First-principles data

| formula | space group | theory | volume [Å³ per atom] |
|---|---|---|---|
| Cs2AuLuI6 | P4/mmm | r2SCAN | 44.8 |